trigonal Hf2N (10-10) surface in #164, slab thickness = 11.1 Å / DFT-HSE06 / N(E) within ~0.2 eV of E_F: 0.646 states/eV per atom
Au2PdMg4, (0001) slab, thickness t ≈ 15 Å (ordered-cell indices) / DFT-PBEsol / N(E) within ~0.2 eV of E_F: 0.370 states/eV per atom
orthorhombic Nb2Hf2CN2 (010) surface in #44, slab thickness = 4.5 Å / DFT-PBEsol / N(E) within ~0.2 eV of E_F: 0.590 states/eV per atom
tetragonal GaPtBa (100) surface in #129, slab thickness = 6.9 Å / DFT-r2SCAN / N(E) within ~0.2 eV of E_F: 0.556 states/eV per atom
orthorhombic AlIn2 (010) surface in #70, slab thickness = 9.7 Å / DFT-HSE06 (remark: doubtful) / N(E) within ~0.2 eV of E_F: 0.346 states/eV per atom
tetragonal Bi2CuTi4 (101) surface in #140, slab thickness = 10.9 Å / optPBE-vdW / N(E) within ~0.2 eV of E_F: 1.387 states/eV per atom
tetragonal In2Pt (101) surface in #140, slab thickness = 6.4 Å / DFT-PBEsol / N(E) within ~0.2 eV of E_F: 0.508 states/eV per atom
layered MoLiO2 in #166 / vdW-DF / N(E) within ~0.2 eV of E_F: 0.249 states/eV per atom / average Fermi velocity: 6.426 10⁵ m/s
cubic GdMg3 in #225 / PBEsol+U (remark: not the ground state) / N(E) within ~0.2 eV of E_F: 0.436 states/eV per atom / average Fermi velocity: 6.192 10⁵ m/s / spin polarization near the Fermi level: 19.57 % / maximum spin magnetic moment on a single atom: 7.000 μ_B
orthorhombic Al2NiSc in #63 / GAM / N(E) within ~0.2 eV of E_F: 0.419 states/eV per atom
monoclinic Ti3Se4 (010) surface in #12, slab thickness = 6.9 Å / DFT-HSE06 / N(E) within ~0.2 eV of E_F: 0.345 states/eV per atom
trigonal MoNb2ZrN4 in #156 / DFT-PBEsol / N(E) within ~0.2 eV of E_F: 0.403 states/eV per atom / Hill shear modulus: 158.2 GPa / modulus of elasticity (Hill average): 408.1 GPa / c11: 557.6 GPa / c12: 210.8 GPa / c13: 195.9 GPa
rhombohedral NiCo2Fe2 (11-20) surface in #160, slab thickness = 3.7 Å / DFT-PBEsol / N(E) within ~0.2 eV of E_F: 1.216 states/eV per atom / spin polarization near the Fermi level: -68.76 % / maximum spin magnetic moment on a single atom: 2.875 μ_B
La5PSe4 in I4/mmm, (001) surface, 15.0 Å film / r²SCAN+rVV10 / N(E) within ~0.2 eV of E_F: 0.481 states/eV per atom
V2Co2Au in P4/mbm / DFT-HSE06 / N(E) within ~0.2 eV of E_F: 0.590 states/eV per atom
monoclinic Al3Ga7 (110) surface in #12, slab thickness = 15.3 Å / DFT-r2SCAN / N(E) within ~0.2 eV of E_F: 0.384 states/eV per atom
tetragonal Bi2Ag2Ba (100) surface in #129, slab thickness = 9.9 Å / r²SCAN+SOC / N(E) within ~0.2 eV of E_F: 0.397 states/eV per atom
tetragonal Pd4RhTi5 (101) surface in #123, slab thickness = 8.4 Å / r²SCAN-L / N(E) within ~0.2 eV of E_F: 1.210 states/eV per atom
tetragonal Zn2Hf3 in #123 / DFT-HSE06 / N(E) within ~0.2 eV of E_F: 0.426 states/eV per atom
orthorhombic NiScSi3 (100) surface in #65, slab thickness = 5.7 Å / r²SCAN+rVV10 / N(E) within ~0.2 eV of E_F: 0.462 states/eV per atom
tetragonal Pt7ZrSi2 (100) surface in #139, slab thickness = 4.0 Å / DFT-PBEsol / N(E) within ~0.2 eV of E_F: 0.631 states/eV per atom
tetragonal InPtRhSc (100) surface in #119, slab thickness = 6.4 Å / DFT-PBEsol / N(E) within ~0.2 eV of E_F: 0.565 states/eV per atom
tetragonal Y2La2Ge2O (100) surface in #139, slab thickness = 9.1 Å / HISS / N(E) within ~0.2 eV of E_F: 0.693 states/eV per atom
orthorhombic WVAsP (010) surface in #31, slab thickness = 11.4 Å / r²SCAN+SOC / N(E) within ~0.2 eV of E_F: 0.511 states/eV per atom
trigonal GeTe in #156 / DFT (LDA) / N(E) within ~0.2 eV of E_F: 0.150 states/eV per atom / average Fermi velocity: 4.741 10⁵ m/s
rhombohedral In3Se (10-10) surface in #166, slab thickness = 6.8 Å / DFT-PBEsol / N(E) within ~0.2 eV of E_F: 0.402 states/eV per atom
Sc4Ru3Co in I4/mmm, (100) surface, 4.4 Å film / r²SCAN+rVV10 / N(E) within ~0.2 eV of E_F: 0.739 states/eV per atom / spin polarization near the Fermi level: -28.12 % / maximum spin magnetic moment on a single atom: 1.903 μ_B
tetragonal In5AgSb in #107 / DFT-PBEsol / N(E) within ~0.2 eV of E_F: 0.472 states/eV per atom
La6NiSn2 in Fm-3m, (111) surface, 11.7 Å film / SG4 / N(E) within ~0.2 eV of E_F: 1.414 states/eV per atom
orthorhombic InTa2Se2S2 (100) surface in #44, slab thickness = 5.1 Å / DFT-PBEsol / N(E) within ~0.2 eV of E_F: 0.372 states/eV per atom
tetragonal Ni4Pd (110) surface in #87, slab thickness = 12.0 Å / DFT-r2SCAN / N(E) within ~0.2 eV of E_F: 1.173 states/eV per atom / spin polarization near the Fermi level: -74.56 % / maximum spin magnetic moment on a single atom: 1.075 μ_B
rhombohedral Zn3La2Mg3 (11-20) surface in #160, slab thickness = 10.0 Å / DFT-r2SCAN / N(E) within ~0.2 eV of E_F: 0.539 states/eV per atom